Calculated properties

low-cristobalite SiO$_{2}$(101) (single-silanol coverage: 4.9 nm⁻²), band of the antisymmetric C-H stretch of CH3 bonded to N (the lower in wavenumber of 2 such; 2 modes per cell) at the reacting site before the step O-Hf(C5H5)(NMe2)(OH)* + H2O → O-Hf(C5H5)(OH)2* + HNMe2 (earlier: HfCp(NMe2)3 binds at O-H and loses NMe2 as HNMe2, then H2O replaces the grafted group's NMe2 with OH, releasing HNMe2), lateral cell size 1.6 nm²
functional: r2SCAN+rVV10
remark: such values missed their lab check in r2SCAN+rVV10
mean harmonic wavenumber weighted by IR intensity: 2992 cm^-1
fundamental frequency in the Morse oscillator model: 2864 cm^-1
vibrational wavenumber in the harmonic approximation with hydrogen exchanged for deuterium: 2215 cm^-1

amorphous InGaZnO$_{4}$ with a surface OH density of 6.9 nm⁻², band of the Ti-O stretch of OH bonded to Ga and Ti (mixed with the Ga-O stretch of O bonded to Ga and Ti; one mode per cell) at the reacting site after the step O-H* + TiCl4 → O-TiCl3* + HCl, lateral cell size 1.2 nm²
functional: rev-vdW-DF2
remark: such values missed their lab check in r2SCAN+rVV10; one small patch, and a learned potential made the glass; the product may have lower forms
harmonic vibrational wavenumber ν̃: 478 cm^-1

Si$_{0.5}$Ge$_{0.5}$(100), dimers OH-terminated on Si and H-terminated on Ge, alternating sides along the row, band of the antisymmetric Si-O stretch of O bonded to two Si (one mode per cell) at the reacting site after the step O-H* + SiMe3(NMe2) → O-SiMe3* + HNMe2, lateral cell size 1.2 nm²
functional: r2SCAN+rVV10
remark: one random arrangement of the alloy; the product may have lower forms
harmonic vibrational wavenumber ν̃: 1050 cm^-1
vibrational wavenumber in the harmonic approximation with hydrogen exchanged for deuterium: 1054 cm^-1

bare (110)-oriented Mo, band of the in-plane vibration of H bonded to three Mo (mixed with the up-and-down vibration of H bonded to three Mo; 2 modes per cell) at the reacting site before the step Me* + H* → CH4 (earlier: CH4 dissociates at a bond to H), lateral cell size 1.1 nm²
functional: rev-vdW-DF2
remark: such values missed their lab check in r2SCAN+rVV10
mean harmonic wavenumber weighted by IR intensity: 821 cm^-1